Calculated properties

| Compound | Symmetry | Case | Method | Result |
|---|---|---|---|---|
| InGa4AlN6 | P3 | -1.5% strain applied along the [0001] axis | PET-OMAD-S (machine-learned potential) | average volume per atom 11.7 Å³/atom |
| In4NPAs2 | P-4m2 | - | r²SCAN | crystallographic density Dx 5.648 g/cm3; average nearest-neighbor distance ⟨dNN⟩ 2.462 Å; cell parameter a 4.097 Å; c-axis lattice parameter 11.46 Å; average In-site bond length (first coordination sphere) 2.477 Å |
| CuCo5 | Cmmm | - | GGA-PBEsol | aggregate compressional wave velocity VP 6.224 km s⁻¹; transverse wave speed cT in a polycrystalline solid 3.320 km s⁻¹; θD from the mean sound velocity 503.5 K |
| Ti5NbFe6 | Immm | - | v2-sregTM | net spin moment 0.02 Bohr magnetons per atom |
| Ta4Mo | R-3m | - | SG4 | C33 343.2 GPa; C44 81.45 GPa; VRH Poisson's ratio 0.344; aggregate compressional wave velocity VP 4.528 km s⁻¹; transverse wave speed cT in a polycrystalline solid 2.210 km s⁻¹; θD from the mean sound velocity 286.4 K |
| C4N5Se3 | P-1 | (001) plane strained biaxially by +1% | r2SCAN+D3(BJ) | largest C–ligand distance in the first coordination shell 1.463 Å; strain perpendicular to the (001) plane -0.729 % |
| Pd2Si (palladium silicide) | P63/mmc | - | GGA-PBEsol | average DOS within approximately ±0.2 eV of the Fermi level 0.460 states/eV per atom |
| SrTiH4 | R-3m | at 8 GPa | r²SCAN | volumetric strain -9.116 % |